Simulation summary

Task: estimate the HSE12 result for a free-standing 2D crystal of InRhF$_6$ (C2/m, no. 12) (2 layers thick).
Answer: electron affinity 4.7 eV

Task: estimate the r2SCAN result for Ca$_2$Cu$_2$Si(010) surface (C2/c, no. 15) (thickness t = 11.0 Å).
Answer: work function 3.2 eV

Q: What does r2SCAN give for Sn$_3$TeSe$_3$ (P2$_1$/m, no. 11)?
A: The D(E) averaged from about 0.4 eV below to about 0.4 eV above E$_F$ is 0.343 states/eV per atom.

Task: estimate the B3PW91 result for SbGaTe3 (P-1).
Answer: calculated largest eigenvalue gap in the neighborhood of the Fermi level 0.938 eV and calculated highest occupied to lowest unoccupied eigenvalue gap 0.938 eV

Q: What does HSE06 give for an Ag$_\text{Pd}$ center in BaPdCl$_4$ (Pbcn, no. 60) (sublattice concentration 1/4)?
A: The unit-cell edge length a is 7.034 angstrom, the b-axis length is 12.75 angstrom, the c is 7.577 angstrom, the avg. dopant–NN distance (4 neighbors) is 2.431 angstrom and the atomic volume change ΔΩ/Ω$_0$ is 0.763 %.

Task: estimate the LDA result for MoCoNi$_2$Si$_5$(010) surface (Imm2, no. 44) (thickness t = 5.7 Å).
Answer: D(E) averaged from about 0.2 eV below to about 0.2 eV above E$_F$ 0.501 states/eV per atom

Q: What does MACE-MPA-0 (machine-learned potential) give for Mn$_3$FeBC$_3$ (Pm, no. 6)?
A: The Θ$_D$ (elastic) is 617.3 K.

Q: What does r²SCAN+D3(BJ) give for a P$_\text{S}$ center in AgBiSBr$_2$ (Cmcm, no. 63) (sublattice concentration 1/6) (remark: doubtful)?
A: The substitution energy E$_{sub}$ is 1.5 eV.

Task: estimate the PBEsol result for Ag$_5$Cu (Cm, no. 8).
Answer: volume per atom 16 Å3/atom

Q: What does PBEsol+DMFT give for Fe$_3$Pd$_5$(110) surface (P4/mmm, no. 123) (thickness t = 5.7 Å)?
A: The calculated E$_{gap}$ is 0.0 eV.

Q: What does rVV10 give for a free-standing 2D crystal of Sb$_2$SSeI$_2$ (Pm, no. 6) (3 layers thick) (remark: doubtful)?
A: The electron affinity is 4.7 eV.

Q: What does r²SCAN+D3(BJ)-ATM give for N substituting for C (site 1 of 4) in SnSi5C4Ge2 (Pmm2) (1 in 16) (remark: doubtful: it includes the strain energy of another functional's geometry)?
A: The substitution energy E$_{sub}$ is 0.1 eV.

Task: estimate the SevenNet-0 (machine-learned potential) result for a neutral V$_\text{In}$ center (site 4 of 8) in Au$_5$In$_8$Sb$_2$ (Cm, no. 8) (45-atom supercell, elemental reference states).
Answer: energy of formation 0.3 eV

Task: estimate the r2SCAN result for a neutral V$_\text{Ni}$ center (11-fold site) in Ni$_5$GeSi (P4/mmm, no. 123) (28-atom supercell, elemental reference states).
Answer: energy of formation 1.3 eV

Task: estimate the rVV10 result for MoSe$_3$ (Cmcm, no. 63).
Answer: bulk modulus 35 GPa

Task: estimate the r2SCAN result for Ti$_2$InGa(110) surface (P4/mmm, no. 123) (thickness t = 6.1 Å).
Answer: average nearest-neighbour interatomic distance 2.803 angstrom, film thickness t from the outermost nuclear positions 4.443 angstrom and shortest interatomic distance d$_{min}$ 2.708 angstrom

Q: What does PBEsol give for a neutral V$_\text{Au}$ center (site 7 of 7) in SrPtAu$_{11}$ (P$\bar{1}$, no. 2) (26-atom supercell, elemental reference states)?
A: The energy of formation is 0.5 eV.

Task: estimate the HSEsol result for SrPtGa$_3$(100) surface (Cmcm, no. 63) (thickness t = 6.3 Å).
Answer: work function 4.0 eV

Q: What does PBEsol give for the (111) surface of YGa3 (Pm-3m) (12.2 Å film)?
A: The D(E) averaged from about 0.2 eV below to about 0.2 eV above E$_F$ is 0.364 states/eV per atom.

Q: What does PET-OMat-S (machine-learned potential) give for a Zn$_\text{Ca}$ center in Ca$_3$N$_2$ (R$\bar{3}$c, no. 167) (sublattice concentration 1/18)?
A: The substitution energy E$_{sub}$ is 1.3 eV.

Q: What does r2SCAN give for RbAuCdS$_2$(001) surface (Pcca, no. 54) (thickness t = 3.5 Å)?
A: The surface energy per unit area is 0.3 J m-2.

Q: What does PBEsol give for the (110) surface of Sn2Zr3Se8 (C2/m) (20.0 Å film)?
A: The IP is 5.2 eV.

Task: estimate the LDA result for SrAuZn$_3$ (I4mm, no. 107).
Answer: D(E) averaged from about 0.4 eV below to about 0.4 eV above E$_F$ 0.493 states/eV per atom

Q: What does PBEsol give for Na2CdBr2Cl2 (Cmmm)?
A: The bulk modulus is 18 GPa.